Computed values

Magnéli phase V4O7 by r2SCAN+U → elastic shear modulus 92 GPa, Young's modulus of elasticity 243 GPa
Zr9C2N4 (space group P-3c1) by r²SCAN → elastic shear modulus 100 GPa, Young's modulus of elasticity 257 GPa
GeSbSe (space group C2/m) by r2SCAN+D4 → elastic shear modulus 14 GPa, Young's modulus of elasticity 35 GPa
LiHf4N5 (space group I4/m) by r²SCAN → elastic shear modulus 178 GPa, Young's modulus of elasticity 430 GPa
gamma2-Cr5Al8 by r²SCAN → elastic shear modulus 63 GPa, Young's modulus of elasticity 153 GPa
Na2UTiO6 (space group P21/c) by r²SCAN → elastic shear modulus 72 GPa, Young's modulus of elasticity 179 GPa
Sb8Te3 (space group R-3m) by r2SCAN+D4 → elastic shear modulus 22 GPa, Young's modulus of elasticity 55 GPa
Zr2CoP (space group P21/m) by PBEsol → elastic shear modulus 84 GPa, Young's modulus of elasticity 215 GPa
Sr3Ga2O6 (space group I4/mmm) by r2SCAN+rVV10 → elastic shear modulus 63 GPa, Young's modulus of elasticity 163 GPa
CuNb4Te2Se6 (space group P63mc) by r²SCAN → elastic shear modulus 25 GPa, Young's modulus of elasticity 63 GPa
Ba4PtO6 (space group R-3c) by r²SCAN → elastic shear modulus 39 GPa, Young's modulus of elasticity 102 GPa
Rb2MgI4 (space group I4/mmm) by r2SCAN+rVV10 → elastic shear modulus 6 GPa, Young's modulus of elasticity 16 GPa
Cu2CdSiS4 (space group Pc) by r2SCAN+rVV10 → elastic shear modulus 29 GPa, Young's modulus of elasticity 79 GPa
MnGa2 (space group P4/mmm) by PBEsol → elastic shear modulus 73 GPa, Young's modulus of elasticity 181 GPa
PrAg2In (space group Fm-3m) by r²SCAN → elastic shear modulus 23 GPa, Young's modulus of elasticity 64 GPa
V5S4 (space group I4/m) by PBEsol → elastic shear modulus 90 GPa, Young's modulus of elasticity 226 GPa